Calculated properties

MnCo4Se4 [P-42m] was studied in DFT (r2SCAN), where its maximum on-site magnetic moment equals 4.00 μ_B, its magnetization equals 0.33 T, its absolute spin polarisation at the Fermi level equals 100 % and its energy of the lowest non-ferromagnetic order relative to the ferromagnetic state equals -97 meV per magnetic atom.
Within r2SCAN+rVV10, Ag3NaO2 [Ibam] is found to have a magnetization M of 0.00 Bohr magnetons per atom.
Within r2SCAN+rVV10, Tl2RbCsI6 [Fm-3m] is found to have a ρ_calc of 5.01 g/cm3, a ΔE vs. competing phases of 72 meV atom⁻¹, a crystal binding energy relative to isolated atoms of 2.45 eV per atom and a D(EF) of 0.26 per eV per atom.
MnNiGe [R3m] was studied in DFT (r2SCAN), where its volume per atom equals 13.9 Å3/atom.
Pd3K2S4 [Fmmm] was studied in hybrid DFT (HSE06), where its calculated Eg (direct) equals 2.18 eV.
Within hybrid DFT (HSE06), double perovskite AgCs2AsCl6 is found to have a calculated Eg (direct) of 3.25 eV.
Within r2SCAN+rVV10, Ni2RbS3 [R-3m] is found to have a volume per atom of 20.8 Å3/atom.
TaTlF6 [R-3] was studied in DFT (r2SCAN), where its volume per atom equals 19.5 Å3/atom.
Hf5Bi2S13 [C2/m] was studied in r2SCAN+rVV10, where its volume per atom equals 25.3 Å3/atom.
Within DFT-PBE, TiSi2-type titanium digermanide is found to have a calculated band gap Eg of 0.00 eV. Experiment gives it a band gap of 0 eV (metallic, no gap).
Within DFT (r2SCAN), ScCuTe2 [C2/m] is found to have a ρ_calc of 5.91 g/cm3, a ΔE vs. competing phases of 9 meV atom⁻¹ and a crystal binding energy relative to isolated atoms of 4.03 eV per atom.
Within r2SCAN+U, FeO (ferrous oxide) [P-62m] is found to have a formation enthalpy of -1.33 eV per atom. Experiment gives FeO (Fm-3m) a formation enthalpy of -64.3 kcal/mol (291 K).